According to r²SCAN+U, CrInBi2O6 (010) [No. 14] (top layer O, then O and BiO) has an onset of empty surface states below the bulk CB edge of 0.12 eV and a half the trace of the surface stress tensor (tensile positive) of 1.8 N/m.